- Heusler Fe2SnTi (#225), (1 1 0) facet, thickness t = 6.3 Å: DFT-PBE (remark: doubtful: it includes the strain energy of another functional's geometry) surface energy σ 2.0 J m⁻²
- Al3GaO6 (#146), neutral O vacancy (VO) (site 1 of 2), 40-atom host supercell, chemical potentials taken from the elemental phases: DFT-PBE (remark: doubtful: it includes the strain energy of another functional's geometry) E_form 5.2 eV
- Mo3S4Te4W (#156), neutral Te vacancy (VTe) (site 3 of 4), 36-atom host supercell, chemical potentials taken from the elemental phases: rev-vdW-DF2 (remark: doubtful: it includes the strain energy of another functional's geometry) E_form 1.8 eV
- MgO6V2 (#38), neutral O vacancy (Vac_O) (1-fold site), 36-atom host supercell: DFT-PBEsol M_tot per cell 1.911 Bohr magnetons
- 6H-CdI2 (#156), ultrathin sheet, 2-layer-thick film: PBE+D3(BJ) mean nearest-neighbour distance 2.999 angstrom, thickness excluding van der Waals radii 10.33 angstrom, average layer spacing d_avg 6.861 angstrom
- AuPdSn2 (#164), (11-20) facet, thickness t = 8.5 Å: DFT-PBE calculated band gap E_g 0.0 eV
- CaN2 (#139), (1 0 0) facet, thickness t = 9.0 Å: PBE+D3 surface energy σ 0.8 J m⁻²
- HfMoP2 (#44), (0 1 0) facet, thickness t = 8.6 Å: DFT-PBE surface energy σ 2.3 J m⁻²